{"formula": "KNiIrF6", "sg": "Imma", "xc": "r2SCAN+U", "largest magnetic moment from the spin density integrated over an atomic sphere [μB]": 1.73, "average spin splitting in the highest 1 eV of occupied states [eV]": 0.014, "avg. spin splitting (CBM to CBM + 1 eV) [eV]": 0.032, "energy of the lowest competing magnetic order relative to the lowest altermagnetic order [meV per magnetic atom]": 0.5}
{"formula": "monoclinic Pb₂Mn₃(HPO₄)₂(PO₄)₂", "sg": "No. 14", "xc": "r2SCAN+U", "largest magnetic moment from the spin density integrated over an atomic sphere [μB]": 4.28, "average spin splitting in the highest 1 eV of occupied states [eV]": 0.006, "avg. spin splitting (CBM to CBM + 1 eV) [eV]": 0.013, "energy of the lowest competing magnetic order relative to the lowest altermagnetic order [meV per magnetic atom]": 0.0}
{"formula": "rock-salt GdSb", "xc": "r2SCAN+rVV10", "largest magnetic moment from the spin density integrated over an atomic sphere [μB]": 7.08}
{"formula": "monoclinic Mg₂VWO₆", "sg": "No. 14", "xc": "r2SCAN+U", "largest magnetic moment from the spin density integrated over an atomic sphere [μB]": 1.53, "average spin splitting in the highest 1 eV of occupied states [eV]": 0.050, "avg. spin splitting (CBM to CBM + 1 eV) [eV]": 0.077, "energy of the lowest competing magnetic order relative to the lowest altermagnetic order [meV per magnetic atom]": 9.5}
{"formula": "rhombohedral MnIn₂Se₂S₂", "sg": "No. 160", "xc": "r2SCAN+rVV10", "largest magnetic moment from the spin density integrated over an atomic sphere [μB]": 4.09}
{"formula": "cubic La₁₂Fe₆In", "sg": "No. 204", "xc": "r2SCAN", "largest magnetic moment from the spin density integrated over an atomic sphere [μB]": 2.37}
{"formula": "orthorhombic BaLaFeO₄", "sg": "No. 62", "xc": "r2SCAN+U", "largest magnetic moment from the spin density integrated over an atomic sphere [μB]": 3.74, "energy of the lowest competing magnetic order relative to the lowest altermagnetic order [meV per magnetic atom]": -61}
{"formula": "monoclinic Co₂TiSe₃", "sg": "No. 11", "xc": "r2SCAN+rVV10", "largest magnetic moment from the spin density integrated over an atomic sphere [μB]": 1.85}